First-principles data

The (001) surface of ScCrO3 (Pnma) (10.0 Å film) was studied in r²SCAN (remark: not the ground state), where its ionization potential (IP) equals 4.9 eV.

The (10-10) surface of Sc2HfB6 (P6/mmm) (4.7 Å film) was studied in r²SCAN, where its DOS within ~0.2 eV of EF equals 0.371 states/eV per atom.

The point defect H_{i}[0] in Hf4C3S (#166) (vs. pure elements, 32 atoms/cell) was studied in HSE06 (remark: doubtful: it includes the strain energy of another functional's geometry), where its defect formation enthalpy ΔHf equals 1.2 eV.

A neutral Sb vacancy (next to 1 Ga and 3 In) in In4GaAl3Sb8 (R3m) (32-atom cell, from the pure elements) was studied in HSE06 (remark: doubtful: it includes the strain energy of another functional's geometry), where its defect formation enthalpy ΔHf equals 2.6 eV.

Within PBEsol, a neutral F interstitial in MgZn5O6 (Pm) (24-atom cell, from the pure elements) is found to have a defect formation enthalpy ΔHf of -0.2 eV.

The point defect Bi_{W} in WC-type tungsten mononitride (substitution level 1/18) was studied in MACE-MPA-0 (machine-learned potential), where its substitutional energy equals 5.8 eV.

Hf7NbRh2Zn2 (Cm) (close pair) was studied in GAM (remark: doubtful: it includes the strain energy of another functional's geometry), where its pair interaction energy E_int (negative values indicate attraction) equals -0.067 eV.

Within r2SCAN+rVV10, the point defect Ge_{Ti} in 1T-titanium(IV) selenide (substitution level 1/9) is found to have a unit-cell edge length a of 3.567 Å, a cell length c of 6.042 Å, an avg. dopant–NN distance (6 neighbors) of 2.563 Å and a relative variation of the volume per atom of 0.674 %.